SrTlI₃ in Cmcm by DFT-r2SCAN → effective mass of electrons 0.52 m_e
AlAs (aluminum arsenide), (110)-oriented film, ~10 Å thick by DFT-PBEsol → electron affinity (EA) 4.61 eV
In3Ga3Al2N8 in P3m1, neutral In-on-Ga antisite (site 2 of 3), 48-atom cell by DFT-PBE → theoretical largest eigenvalue gap in the neighborhood of the Fermi level 0.470 eV, theoretical HOMO-LUMO energy gap ΔEHL 0.470 eV
A15 IrV₃ in Pm3̄n, Ni dopant on an Ir site (Ni_Ir), 12.5% Ni-doped by DFT-r2SCAN → mean density of states in a window of roughly ±0.4 eV centred on EF 0.789 states/eV per atom
GeSiN₂O in Cm, Cl dopant on an O site (Cl_O) (next to 2 Ge), 1 out of 6 by WC (remark: doubtful: it includes the strain energy of another functional's geometry) → substitutional energy 3.89 eV
Mg₄AsCl₅ in P6̄2m by DFT-r2SCAN → effective mass of electrons 0.32 m_e
zinc blende aluminum phosphide in F4̄3m, (110) surface plane, 11.6 Å thin film by PBEsol+D3(BJ) → ionisation energy 5.94 eV
GaAg₂Li in Fm3̄m, (110) surface plane, 4.4 Å thin film by DFT-PBE (remark: doubtful: it includes the strain energy of another functional's geometry) → specific surface energy 0.84 J m⁻²
In₄AgNi in I422 by DFT-PBE → volume per atom 21.0 A^3/atom
InGaO₃ in Cm by DFT-r2SCAN (remark: doubtful: it includes the strain energy of another functional's geometry) → formation energy -1.84 eV/atom
zinc-blende SiGe in F-43m, Al substituting for Si, 1 in 16 by GFN1-xTB (tight binding) → theoretical largest eigenvalue gap in the neighborhood of the Fermi level 0.307 eV, theoretical HOMO-LUMO energy gap ΔEHL 0.000 eV [experimental value: Si0.5Ge0.5 (alloy, amorphous): optical gap 1.43 eV (film, hydrogenated a-Si,Ge:H, about 50 at.% Ge, magnetron sputtered, Tauc plot)]
rutile GeO2 in P42/mnm, (101) surface, 4.8 Å film by HSE06@PBE → electron affinity (EA) 4.21 eV
NbAsO₅ (niobium oxide arsenate) in P4/nmm by DFT-PBE → elastic tensor component C44 37.85 GPa, highest Γ-point phonon frequency of the simulation cell 962.1 1/cm
HgZnCd₄SSe₅ in P1 by DFT-PBE → formation energy -0.57 eV/atom
PdCo in R3̄m by MACE-MPA-0 (machine-learned potential) → volume per atom 13.5 A^3/atom
Ir (iridium), (111)-oriented film, thickness ~11 Å, Ru replacing the outermost Ir atoms by vdW-DF → work function 4.89 eV
K₂Se₃ (potassium triselenide) in Cc, neutral interstitial Se (Seᵢ), 30-site supercell, μ_K at the K-rich limit by DFT (LDA) → E_form 2.34 eV
Ga5SbP3As in P1 by DFT-PBE → effective mass of electrons 0.05 m_e
Cd₄S₃Se in Pmm2, Al dopant on a Cd site (Al_Cd) (next to 4 S), 1 out of 16 by PET-OMat-S (machine-learned potential) → substitutional energy -0.60 eV
SnFeRu₂ in Fm3̄m by DFT-r2SCAN → net spin moment 1.08 μB per atom [experimental value: saturation moment per atom 0.825 μB (Heusler, 77 K, in a field of 7 kOe)]
CaBaSb₄ in Pm by revPBE+D3(BJ) → mean density of states in a window of roughly ±0.4 eV centred on EF 0.286 states/eV per atom
Bi₄PO₄Cl in C2/m by DFT-PBE → unit cell dimension a 12.60 Å, lattice parameter b 3.883 Å, c-axis lattice parameter 8.138 Å, mass density 8.237 g/cc, mean nearest-neighbor separation 2.403 Å, conventional-cell β 102.0 °
rutile-type manganese(II) fluoride, neutral Mn monovacancy (V_Mn), calculated in a cell of 24 atoms by revPBE (remark: doubtful: the moment doesn't fit the electron count, so bands are partly filled on this k-mesh) → theoretical largest eigenvalue gap in the neighborhood of the Fermi level 1.119 eV, theoretical HOMO-LUMO energy gap ΔEHL 0.000 eV [experimental value: undoped MnF2 (rutile, P42/mnm): band gap 9.0 eV]
GeSi₂O₆ in C2, N dopant on an O site (N_O) (site 2 of 3), 16.7% N-doped by HSE06@PBE → theoretical largest eigenvalue gap in the neighborhood of the Fermi level 2.815 eV, theoretical HOMO-LUMO energy gap ΔEHL 2.773 eV, net spin magnetic moment per cell 1 μB, largest on-site spin moment 0.296 μB